[SCAN] Cu2Sb [P4/nmm]: formation energy = 0.0 eV/atom [observed: formation enthalpy -2.74 kcal/mol (298 K)]